Calculated properties

Compound & Symmetry & Case & Functional & Remark & Result \\
\hline
YLiSSe & Cmm2 & - & GGA-PBEsol & without LO-TO splitting & top zone-centre optical mode 360 cm-1 \\
Y$_{2}$ScRh$_{3}$Ni$_{3}$In$_{3}$ & Imm2 & (010) in-plane biaxial strain of +1% & HSE06 & - & theoretical energy gap 0.00 eV \\
Na2Ga2TeSe3 & C2 & - & HSE06 & - & avg. NN distance at the Te site (2 neighbors) 2.617 Å \\
La$_{3}$Au & P4/mmm & - & PET-OMat-S (machine-learned potential) & - & c$_{44}$ 23.87 GPa; Poisson's ratio (Voigt–Reuss–Hill average) 0.268; longitudinal acoustic velocity (polycrystalline average) 2.590 km s⁻¹; v$_{t}$ (polycrystal) 1.459 km s⁻¹; Debye temperature from elastic constants 152.6 K \\
ordered In$_{2}$P$_{0.5}$Sb$_{0.5}$Bi & P$\bar{4}$m2 & - & HSE06 & - & theoretical energy gap 0.00 eV \\
Ca$_{2}$RhNiZn & Imm2 & - & PET-OMat-S (machine-learned potential) & without LO-TO splitting & top zone-centre optical mode 210 cm-1 \\
BaHgZn$_{2}$Ga & Imm2 & at p = 2 GPa & r²SCAN & - & cell length a 4.577 Å; unit-cell edge length b 4.623 Å; lattice constant c 10.70 Å; mass density 7.898 g/cm^3; avg. NN distance r$_{NN}$ 2.789 Å; avg. NN distance at the Hg site (4 neighbors) 2.691 Å \\
ordered Sc$_{0.4}$Ga$_{0.2}$Al$_{0.4}$N & I$\bar{4}$m2 & - & PET-OMAD-S+D3(BJ) (machine-learned potential) & - & polycrystalline shear modulus in the Voigt-Reuss-Hill approximation 59.84 GPa; E$_{Hill}$ 161.1 GPa; c$_{11}$ 305.6 GPa; c$_{12}$ 77.27 GPa; c$_{13}$ 146.6 GPa; c$_{33}$ 222.0 GPa \\
La$_{2}$LuAlS$_{6}$ & R3 & - & GGA-PBEsol & - & directionally averaged hole effective mass (harmonic mean) 0.510 m0; polycrystalline shear modulus in the Voigt-Reuss-Hill approximation 23.81 GPa; E$_{Hill}$ 62.76 GPa; c$_{11}$ 124.5 GPa; c$_{12}$ 72.76 GPa \\
CuNbO3 & C2/m & +1.5% biaxial strain in the (100) plane & r²SCAN & without LO-TO splitting & top zone-centre optical mode 886 cm-1 \\
CuGeBiTe & R3m & - & HSE06 & - & wavenumber of the lowest-lying optical phonon at the Brillouin zone centre (negative if imaginary) 35.91 cm-1 \\
AuCuAl$_{2}$Se$_{4}$ & I$\bar{4}$ & shear strain of +2.25% between the [100] and [001] directions & HSE06 & - & theoretical smallest direct gap 1.755 eV; energy difference ΔE with respect to the unstrained lattice 1.109 meV atom⁻¹; τ$_{shear}$ 0.690 GPa \\
HfIr$_{5}$Al$_{4}$ & P4/mmm & - & GGA-PBEsol & - & wavenumber of the lowest-lying optical phonon at the Brillouin zone centre (negative if imaginary) 55.41 cm-1; phonon-limited basal-plane resistivity at room temperature 5.150 μΩ cm; phonon-limited resistivity along the c axis at room temperature 7.812 μΩ cm; λ$_{ep}$ 0.230; electronic mean free path at room temperature 40.25 nm \\
Sr$_{2}$Hf$_{3}$O$_{8}$ & C2/m & at p = 4.5 GPa & HSE06 & - & theoretical smallest direct gap 6.204 eV \\
HfIr2B2 & I4/mmm & - & r²SCAN & - & density of states N(E) averaged over approximately E$_{F}$ ± 0.2 eV 0.221 states/eV per atom \\
RbBC & P6$_{3}$/mmc & - & r²SCAN & - & absorption edge at α = 10 μm⁻¹ 1.220 eV; 589 nm reflectivity 26.88 %; 589 nm refractive index 2.288; extinction coefficient k at 589 nm 1.306; 193 nm refractive index 1.903; extinction coefficient k at 193 nm 0.856 \\
TiSiO$_{4}$ & I$\bar{4}$ & - & HSE06 & - & theoretical smallest direct gap 6.121 eV \\
ZnCdAl2As2O2 & P21 & - & GW (G₀W₀@r²SCAN) & - & theoretical energy gap 1.37 eV \\
TaWMo$_{4}$ & Cmmm & - & GGA-PBEsol & - & cell length a 4.462 Å; unit-cell edge length b 9.482 Å; lattice constant c 4.456 Å; mass density 13.19 g/cm^3; avg. NN distance r$_{NN}$ 2.722 Å \\
Ta2NiAu & P4mm & - & GGA-PBEsol & - & wavenumber of the lowest-lying optical phonon at the Brillouin zone centre (negative if imaginary) 109.1 cm-1 \\
Mo$_{2}$O$_{3}$ & R$\bar{3}$c & - & GGA-PBEsol & - & enthalpy of formation -1.82 eV/atom \\
TiCrIr6 & P4/mmm & - & GGA-PBEsol & - & enthalpy of formation -0.46 eV/atom \\
ScCuSnS$_{3}$ & Cmc2$_{1}$ & - & HSE06 & - & mean atomic volume 20.5 Å³/atom \\
α-VIr & Cmmm & - & GGA-PBEsol & - & enthalpy of formation -0.53 eV/atom \\